reaction Ru(tmm)(CO)3* → Ru(CH2C(CH)CH2)(CO)3* + H* on Ru(10-15) precovered with 2.4 tmm per nm², 1.69 nm² cell, tmm: trimethylenemethane
functional: harmonic transition-state theory on r2SCAN+rVV10//rev-vdW-DF2
remark: the same calculation in rev-vdW-DF2 missed its lab check on clean surfaces' barriers; a ligand is bound by another atom than usual; the barrier may be far too high, as the path may not begin at the reactant's lowest pose; may be too fast, as any rise to the separated fragments isn't counted
log10 of the forward rate constant in s⁻¹ (200 °C): 7.8
log10 of the forward rate constant in s⁻¹ (300 °C): 9.0
log10 of the forward rate constant in s⁻¹ (400 °C): 9.9

α-Al2O3 in R-3c, As on Al's site, net spin 1 μB at charge +1 and 0 μB at charge 0
functional: DD-r2SCAN
remark: one charge is never the lowest (negative U); such barriers missed their lab check, and real ones can be far lower
Marcus capture barrier (electron capture at charge +1): 2.41 eV
classical capture barrier from the configuration-coordinate curves (hole capture at charge 0): 2.17 eV
Marcus capture barrier (hole capture at charge 0): 1.33 eV

HfZrO4 in Pc, Mg on Hf's site next to a vacancy of O, polar orthorhombic phase, Hf and Zr in alternate (001) planes, charge -1, spin 1/2, on the O site with 2 Hf and 1 Zr at a mean 2.11 Å, about C1 symmetry, nucleus: O with 1 Hf at 2.07 Å and 2 Zr at 2.07 to 2.17 Å, 4.21 Å from the atom with the most spin
functional: DD-PBE0 on HSE06 geometries
isotropic ¹⁷O hyperfine coupling a: -13.3 MHz
axial ¹⁷O hyperfine coupling b (A∥ = a + 2b): -1.82 MHz
quadrupole coupling eQVzz/h of ¹⁷O: -1.20 MHz
net spin on the atom (in its Voronoi cell): 0.028 electrons

amorphous In-Ga-Zn oxide (In:Ga:Zn = 1:1:2), Zn atom (neighbours O at 1.93, 1.96, 2.01 and 2.01 Å; nearest metal Zn at 2.68 Å; 3.13 Å from the defect) at an O vacancy holding one H (charge 0; as H on metal; the missing O was bonded to 1 In and 2 Zn; nearest metals Zn at 1.7 Å, Zn at 2.0 Å, In at 2.3 Å, Zn at 3.0 Å and Zn at 3.1 Å)
functional: DFT-r2SCAN
remark: a learned potential made the glass; this form is never the stable one in HSE06
net s spin on the atom (in its PAW sphere): 0.001 electrons
net p spin on the atom (in its PAW sphere): 0.001 electrons
net d spin on the atom (in its PAW sphere): 0.002 electrons

cubic rocksalt (B1) GaN with calcium and germanium substituting 12.5% and 12.5% of the cations, respectively, stress-free, one quasi-random Ga36Ca6Ge6N48 cell
functional: r2SCAN+rVV10
mean Bader charge of Ga: 1.65 e
mean Bader charge of Ge: 2.04 e
mean Bader charge of Ca: 1.46 e
mean Bader charge of N: -1.67 e

initially bare W(110), after adsorbing 1.2 Br per nm², reaction Br(g) → Br(surface), 0.85 nm² cell
functional: RPBE//r2SCAN+rVV10
remark: r2SCAN+rVV10 missed its lab check
mean reaction energy (from zero up to this coverage): -3.27 eV

amorphous In2O3, O atom (bonded to 4 In; 3.71 Å from the defect) at an O vacancy with one H 2.1 Å away (charge -1; as H on metal; the missing O was bonded to 3 In; the metals nearest to the vacant site are In at 1.6 Å, In at 1.8 Å, In at 2.1 Å, In at 3.6 Å and In at 3.8 Å)
functional: DFT-r2SCAN
remark: such values missed their lab check; a learned potential made the glass; it may ionize in a larger cell; metals trap two of the electrons, and in HSE06 such forms are almost never as stable as charge +1; the sign means little, as η is near 1
quadrupole coupling C_Q of ¹⁷O: -3.02 MHz
field-gradient asymmetry η: 0.93

4H-SiC(0001) with one OH on every top-layer Si atom, ordered monolayer of the silanetriol C11H24O3Si (O-H* + R-Si(OH)3 → O-Si(OH)2R* + H2O, R = undec-10-enyl), 3.49 molecules per nm², 2 per cell
functional: rev-vdW-DF2
remark: this kind of calculation missed its lab check; on the hexagonally stacked one of this polytype's two terraces; the silanes aren't cross-linked
monolayer thickness (from the uncoated surface's top atom to the molecules', not counting H): 11.3 Å

amorphous indium gallium zinc oxide with an atomic ratio of In:Ga:Zn = 3:2:1, Ga atom (bonded to 4 O; 3.75 Å from the defect) at an O vacancy holding one H (charge -1; as H on metal; the missing O was bonded to 2 In and 1 Ga; nearest metals Ga at 1.9 Å, In at 2.3 Å, In at 2.3 Å, In at 3.3 Å and In at 3.5 Å)
functional: LAK on r2SCAN geometries
remark: such values missed their lab check; a learned potential made the glass; it may ionize in a larger cell; metals trap two of the electrons, and in HSE06 such forms are almost never as stable as charge +1
quadrupole coupling C_Q of ⁷¹Ga: 8.0 MHz

anatase (TiO2), interstitial Ru (Ru_i) diffusion, path: the lowest for long-range travel, charge +4
functional: DFT-HSE06
remark: not checked against measurements
migration barrier: 1.56 eV

amorphous indium gallium zinc oxide with an atomic ratio of In:Ga:Zn = 2:3:1, In atom (bonded to 5 O; 3.50 Å from the defect) at interstitial H (charge -1; as H on metal; nearest metals In at 2.0 Å, In at 2.0 Å, Ga at 2.6 Å, Zn at 3.2 Å and In at 3.3 Å)
functional: HSE06 on r2SCAN geometries
remark: such values missed their lab check, which had only other elements; a learned potential made the glass; usually not the lowest form at this charge
quadrupole coupling C_Q of ¹¹⁵In: -307 MHz

cubic GaAs, Cl replacing As (Cl_As), net spin 0 μB at charge +2 and 1 μB at charge +1
functional: DD-r2SCAN + one-dimensional multiphonon theory with HSE06 coupling
remark: one charge is never the lowest (negative U); from an extrapolated curve; near or past the s-wave limit, so it only shows fast capture; such values missed their lab check badly, and real capture can be far faster
direct multiphonon capture cross-section at 300 K (electron capture at charge +2): 2.6e-12 cm²